Simulation summary

| Crystal | Space group | Case | Theory | Remark | Result |
|---|---|---|---|---|---|
| Mg-Sc-Ta compound MgScTa | I4mm, tetragonal | - | PET-MAD-S 1.6 (machine-learned potential) | - | formation energy 0.1 eV per atom |
| Sn2SrCs2Se2S2 | C2/m, monoclinic | - | r²SCAN | - | a-axis length 18.62 Å; length of lattice vector b 4.153 Å; unit cell dimension c 8.737 Å; density ρ 4.386 g/cm3; mean NN distance 2.880 Å; cell angle beta (conventional cell) 114.4 ° |
| WAs2 (tungsten arsenide) | C2/m, monoclinic | +1.2% (010) biaxial strain | PBEsol | - | volume 17 Å³ per atom |
| Hg4Mg2Se5S | Cm, monoclinic | - | r²SCAN | - | computed bandgap energy 0.7 eV |
| ordered Mg0.25Zn0.75S0.75Se0.25 | R3m, rhombohedral | - | r²SCAN | - | formation energy -1.1 eV per atom |
| Co-Al compound Co3Al | Fm-3m, cubic | - | r²SCAN | - | a-axis length 5.656 Å; density ρ 7.479 g/cm3; mean NN distance 2.449 Å |
| Nb | Fddd, orthorhombic | -0.75% (010) biaxial strain | MGGAC | - | electronic density of states near the Fermi level (within about 0.2 eV) 1.023 states/eV per atom; mean Fermi velocity ⟨vF⟩ 5.955 10⁵ m/s |
| Ta-Cu-Al compound TaCu2Al3 | P4/mmm, tetragonal | - | WC | - | electronic density of states near the Fermi level (within about 0.2 eV) 0.372 states/eV per atom |
| CdSnO3 (cadmium tin oxide) | R-3c, rhombohedral | - | r²SCAN+rVV10 | - | average electron effective mass 0.19 m_e |
| MoWB (molybdenum tungsten boride) | Cmcm, orthorhombic | - | PBEsol | without LO-TO splitting | highest Γ-point phonon frequency 670 cm⁻¹ |
| Nb2WC2 (niobium tungsten carbide) | R3m, rhombohedral | - | PET-OMat-S (machine-learned potential) | - | volume 13 Å³ per atom |
| LiB (lithium boride) | P6_3/mmc, hexagonal | - | PET-OMat-S (machine-learned potential) | without LO-TO splitting | highest Γ-point phonon frequency 1335 cm⁻¹ |
| Nb5Mo3C4 | Cm | - | HSE03 | - | electronic density of states near the Fermi level (within about 0.4 eV) 0.348 states/eV per atom; mixing enthalpy with respect to P-3m1 Mo2C and P-3m1 Nb2C -24.82 meV/atom |
| Sn2PtS6 (tin platinum sulfide) | P-3m1, trigonal | - | rVV10 | - | computed bandgap energy 0.5 eV |
| TaRu2 | P-6m2 | - | vdW-DF3-opt2 | - | volume 15 Å³ per atom |
| Cr-Cu compound Cr5Cu | P2/m, monoclinic | - | r²SCAN | - | a-axis length 3.971 Å; length of lattice vector b 2.897 Å; unit cell dimension c 6.258 Å; density ρ 7.865 g/cm3; mean NN distance 2.431 Å; average distance between Cu and its 14 nearest neighbours 2.619 Å |
| BSe | R-3m, rhombohedral | +1% (0001) biaxial strain | r²SCAN+rVV10 | - | E_strained − E_unstrained 2.797 meV/atom; average in-plane stress (tensile positive) 2.768 GPa |
| Pt-Pd-Li compound Pt2Pd3Li | P4/mmm, tetragonal | - | SevenNet-0 (machine-learned potential) | - | highest zone-center phonon frequency of the computed cell 438.9 cm⁻¹ |
| In2Te (indium telluride) | R-3m, rhombohedral | - | PET-MAD-S 1.6 (machine-learned potential) | - | volume 32 Å³ per atom |
| ordered Cd0.5Hg0.5S | C2, monoclinic | +2.4% biaxial strain in (010), no Poisson relaxation | r²SCAN | - | frequency of the lowest Γ-point optical mode (negative values denote imaginary frequencies) 28.23 cm⁻¹ |
| ordered Hg0.5Mg0.5Se0.75Te0.25 | P-4m2, tetragonal | -1.6% (100) biaxial strain | PBEsol | - | E_strained − E_unstrained 3.116 meV/atom; average in-plane stress (tensile positive) -1.056 GPa |
| AlB2-type ZrB2 | P6/mmm, hexagonal | - | r²SCAN+D3(BJ)-ATM | - | electronic density of states near the Fermi level (within about 0.4 eV) 0.092 states/eV per atom |
| Cs3RbPd2TeSe3 | P1 | - | PBEsol | - | formation energy -0.9 eV per atom |
| CsAuF6 (cesium gold fluoride) | R-3m, rhombohedral | - | HSE06 | - | volume 20 Å³ per atom |